According to HSE06 on r2SCAN geometries, a Ga atom (bonded to 4 O; 2.75 Å from the defect) at interstitial H (charge -1; as a hydroxyl; nearest metals In at 2.6 Å, Zn at 2.6 Å, Ga at 2.7 Å, Ga at 2.8 Å and In at 3.0 Å) in InGaZnO4 in the amorphous phase (remark: such values missed their lab check; a learned potential made the glass; metals trap two of the electrons, and in HSE06 such forms are almost never as stable as charge +1; includes a lasting rearrangement of the glass) has a ⁷¹Ga C_Q of 13.2 MHz. At the rev-vdW-DF2 level, SiH2Cl2* → SiH2Cl* + Cl* on Co-precovered Co/Si-terminated CoSi(100) (20.5 Co/nm²) (1.17 nm² cell) (remark: this method missed its lab check on clean surfaces' barriers; it may split as it lands; the saddle is mainly another motion than the bond's breaking; further bonds break past the saddle) shows an energy barrier for the surface reaction from the adsorbed initial state of 0.09 eV. According to r2SCAN+rVV10, the reaction Hf* + F* + HI(g) → HfI* + HF(g) at the added Hf atom (originally bonded to 6 F) on HfF4(100) carrying one additional HfF4 formula unit (1.52 nm² cell) (remark: not checked against measurements) has a reaction energy of the ligand's uptake of 0.39 eV. At the r2SCAN on r2SCAN+rVV10 geometries level, a C atom (in C3H8ClOSi; bonded to 2 H, C and Si) of the adsorbed product of the step O-Si(nPr)Cl2* + H2O → O-Si(nPr)Cl(OH)* + HCl (earlier: Si(nPr)Cl3 binds at O-H and loses Cl as HCl) on OH-terminated amorphous SiO2 (4.1 OH nm⁻²) (coverage 0.69 per nm²) (remark: one small patch, and a learned potential made the glass; the surface is metastable, as it has a lower form; the product may have lower forms) shows a net Bader charge of the carbon atom in the ground state of -0.73 e, a Bader charge of C with the core hole (hole charge included) of -1.42 e and a Bader electrons gained by the adsorbate upon core-hole creation (overestimates the charge transfer) of 0.07. According to r2SCAN+rVV10, a freestanding (010)-oriented monoclinic ZrO2 (P21/c) thin film with a thickness of 6 cation layers (at +1.5% biaxial strain, bare) (remark: not checked against measurements) has a ⟨M–O⟩ bond length of 2-coordinated surface O atoms of 2.00 angstrom, an average q_Bader of surface O bound to 2 cations of -1.24 e, a ⟨M–O⟩ bond length of 4-coordinated surface O atoms of 2.25 angstrom and an average q_Bader of surface O bound to 4 cations of -1.38 e. At the scalar-relativistic ωB97M-V level, the K + Ti system (two neutral atoms in free space) (lowest electronic state found, spin-unrestricted) (remark: unlike r2SCAN's) shows a number of unpaired electrons (nα − nβ) at r = 0.3 Å of 1. According to CCSD(T)//ωB97X-D3(BJ), the addition reaction VOCl3 + SiH4 → VH(SiH3O)Cl3 in the gas phase (remark: not checked against measurements) has a 298 K reaction enthalpy of 18.1 kJ/mol. At the r2SCAN-D4//PBE0-D3(BJ) level, the gas-phase reaction IrF3 + SiH4 → IrHF2 + SiH3F (remark: not checked against measurements) shows a ΔH_298K for the reaction of -206.8 kJ/mol. According to RPBE//rev-vdW-DF2, the reaction SiH2I* → SiHI* + H* on Ni/Si-terminated NiSi(111) (remark: not checked against measurements) has a reaction energy relative to isolated adsorbed species, without coadsorbate interactions of -0.52 eV. At the rev-vdW-DF2 level, Co(CH3N(CH3)CH2CHN(CH3)CH3)Cl2 adsorbed on a (110)-oriented CoAl substrate with a mixed Al/Co terminating layer (remark: this method missed its lab check; some starts fell apart, so it may be short-lived) shows a formation energy with Co(s), CH4(g), NH3(g), HCl(g) and H2(g) as reference species of 3.25 eV. At the r2SCAN level, an In atom (bonded to 5 O; 2.80 Å from the defect) at interstitial H (charge -1; as a hydroxyl; nearest metals Zn at 2.4 Å, Zn at 2.4 Å, Zn at 2.6 Å, Ga at 2.7 Å and Ga at 2.8 Å) in a-In–Ga–Zn–O with cation ratio In:Ga:Zn = 1:3:6 (remark: not checked against measurements; a learned potential made the glass; metals trap two of the electrons, and in HSE06 such forms are almost never as stable as charge +1; includes a lasting rearrangement of the glass; without the cell's charged background, about 0.2 eV higher per unit of positive charge; with the core hole its sign may differ) shows an In 1s BE shift (initial state only) vs. mean In BE of the defect-free film of 0.11 eV and a change in the atom's initial-state In 1s binding energy on introducing the defect of -0.11 eV. At the binary-encounter-Bethe (BEB) theory on Hartree-Fock orbitals with an ωB97M-V threshold level, gaseous CI4 (name: tetraiodomethane) (remark: not checked against measurements) shows a 10 eV total electron ionisation (EI) cross-section of 0.658 Å², a 12 eV total electron ionisation (EI) cross-section of 3.03 Å², a 15 eV total electron ionisation (EI) cross-section of 7.22 Å², a 20 eV total electron ionisation (EI) cross-section of 13.0 Å², a 30 eV total electron ionisation (EI) cross-section of 19.2 Å² and a 50 eV total electron ionisation (EI) cross-section of 22.6 Å². According to r2SCAN, a near-interface Si dangling bond with three O neighbours in SiO2/Si(001) (model 2) (2.6 Å into the amorphous SiO2 from interface 1, total charge +1, reaction: Si-H + H on an anion → bare Si + H2) (remark: one path at one site in one model; the reactants have a lower arrangement; only H's modes are counted; the same calculation in HSE06 missed its lab check) has a ZPE(TS) − ZPE(initial state), H isotope of -0.159 eV, a change in forward barrier height due to zero-point energy, deuterated of -0.113 eV, a zero-point correction to the reverse barrier with hydrogen of -0.026 eV, a ZPE correction to the reverse activation energy (D) of -0.018 eV, a change in reaction energy due to zero-point energy, for hydrogen of -0.133 eV and a ZPE correction to ΔE_rxn with D in place of H of -0.094 eV. According to rev-vdW-DF2//r2SCAN+rVV10, the reaction [C6H6N]* + MoCl5 → Cl* + [C6H6N]MoCl4 at a full inhibitor layer of aniline (bound by aniline → C6H6N* + H*; 4.5 per nm²) on clean (001) surface of C54-type TiSi2 (1.57 nm² cell) (remark: not checked against measurements; from a constrained structure, not a true saddle; the slab has a lower form) has a TS energy relative to separated reactants of 1.24 eV. According to harmonic transition-state theory on rev-vdW-DF2, the reaction Mo(CH2CHCH2)Cp(CO)2* → Mo(CH2CHCH)Cp(CO)2* + H* on Mo(110) precovered with 11.4 H per nm² (1.75 nm² cell) (remark: this method missed its lab check on clean surfaces' barriers; may be too fast, as any rise to the separated fragments isn't counted) has a log10 γ (reaction probability per gas-phase collision with the surface, no blocking by the layer, 300 °C) of 0.0. At the a collision-limit estimate on CCSD(T)//PBE0-D3(BJ) level, the gas-phase reaction TaF4(NH2) → TaF3(NH2) + F (remark: not checked against measurements) shows a log10 k∞ (s⁻¹), upper bound, 200 °C of -49.3, a log10 k∞ (s⁻¹), upper bound, 300 °C of -37.6 and a log10 k∞ (s⁻¹), upper bound, 400 °C of -29.3. At the HSE06 level, H interstitial near the nitrided SiO2/4H-SiC interface on the polar faces (1.5 Å into the amorphous SiO2 from interface 1, the Si face, (0001), of 4H-SiC against nitrided SiO2, bonded to 1 C at charge +2, bonded to 1 C at charge -1) (remark: one site in one model; shallow levels aren't counted; includes a wider rearrangement of the stack) shows a thermodynamically stable charge state with EF at the 4H-SiC valence band maximum of 1 e and a q at EF = E_CBM (4H-SiC) of -1 e. At the ωB97M-V//ωB97X-D3(BJ) level, the gas-phase ligand exchange Ti(CH3)2Cp2 + AlH3 → TiH(CH3)Cp2 + AlH2(CH3) (remark: not checked against measurements) shows a 298 K reaction enthalpy of -36.3 kJ/mol, a reaction free energy ΔG at 100 °C and 1 bar of -52.6 kJ/mol, a reaction free energy ΔG at 200 °C and 1 bar of -56.4 kJ/mol, a reaction free energy ΔG at 300 °C and 1 bar of -60.1 kJ/mol and a reaction free energy ΔG at 400 °C and 1 bar of -63.8 kJ/mol. At the r2SCAN level, an O vacancy with one H inside, in amorphous InGaO (cation ratio In:Ga = 1:5) (charge +1, with H bonded to Ga at 1.62 Å, In at 2.07 Å, and 2.76 Å from the nearest O) (remark: a learned potential made the glass; this method's wavenumbers just missed their lab check) shows a highest harmonic vibrational frequency of H of 1682 cm^-1 and a H Bader charge of -0.44 e. At the r2SCAN+rVV10 level, the reaction Hf(NMe2)4 → C8H23HfN4* + H* (by C-H scission; Hf(NMe2)4 = tetrakis(dimethylamido)hafnium) at a full inhibitor layer of 2,2,6,6-tetramethyl-3,5-heptanedione (enol) (bound by Hthd → C11H19O2* + ½ H2; 1.9 per nm²), less one molecule per cell, on bare ruthenium(0001) (1.57 nm² cell) shows a C–H distance of the forming or breaking bond in the activated complex of 1.60 angstrom, a H–Ru distance of the forming or breaking bond in the activated complex of 1.76 angstrom and a C–Ru distance of the forming or breaking bond in the activated complex of 2.44 angstrom. At the PBEsol level, In/Ta-codoped Hf0.5Zr0.5O2 in the antipolar Pbca phase, 12.5 cation% In and 12.5 cation% Ta (stress-free, one quasi-random Hf12Zr12In4Ta4O64 cell) (remark: not checked against measurements) shows a ΔE relative to the polar Pca2_1 phase of -12.6 meV per formula unit. At the harmonic transition-state theory on optB88-vdW//rev-vdW-DF2 level, the step from cyclo[CH(O)CHCHCHCH]* and O* (initial state) to cyclo[CCHCH(O)CHCH]* and OH* (final state) on the W(110) facet (remark: the same calculation in rev-vdW-DF2 missed its lab check on barriers) shows a log10(kf/s⁻¹) at 200 °C, per site at unit coverages of -3.6, a log10(kf/s⁻¹) at 300 °C, per site at unit coverages of -0.7, a log10(kf/s⁻¹) at 400 °C, per site at unit coverages of 1.4 and a lg(k_rev/s⁻¹) at 300 °C, site-normalised, unit coverages of 8.7. At the rev-vdW-DF2 level, a single Br-for-Co substitution in the surface plane of CoSi2(110) with mixed Co/Si termination (Br relaxes off the site) (remark: this method missed its lab check on pure metals) shows an E_sub (Br from HBr(g) − ½ H2(g), Co to FM bulk Co) of -0.06 eV and an E_seg (vs. equivalent site 3.8 Å deep, negative when this site is preferred) of -4.10 eV. According to optB88-vdW on rev-vdW-DF2 geometries, an ordered monolayer of the carboxylic acid C5H10O2 (R-COOH → RCOO* + ½ H2, R = butyl) on (0001) face of bare cobalt (remark: this kind of calculation missed its lab check) has a molecular areal density of lowest energy per molecule (candidates 3.81, 4.76 and 5.44) of 4.76 molecules/nm².